{"formula": "(2×1) Si(100) with H on every dimer atom, one each", "case": "etch step (*O)(*Si)(*SiH)SiH + HCl(g) → (*O)(*Si)SiHCl + *SiH2 (HCl breaking the Si-Si dimer bond; O inserted in one of its back bonds), 1.18 nm² supercell", "xc": "r2SCAN+rVV10", "remark": "not checked against measurements", "binding energy of the reactant on the surface before reaction (negative if bound) [eV]": -0.29, "energy of reaction, separated reactants to product [eV]": -1.28}
{"formula": "α-cristobalite SiO2(101) with 4.9 single silanols per nm²", "case": "etch step (*O)HfF3 + HCl(g) → *OH + HfClF3(g) (HCl breaking the last Hf-O back bond; once the site has reacted with 2 HF; Hf in place of the reacting Si atom; the site also has a dative bond to *OH), 1.63 nm² cell", "xc": "HSE06-D3(BJ)//r2SCAN+rVV10 with a ωB97M-V cluster correction", "remark": "not checked against measurements; the reference surface relaxed to a lower form", "initial-state adsorption energy E_ad (negative for binding) [eV]": -0.30, "reaction energy from separated reactants to separated products [eV]": 1.32}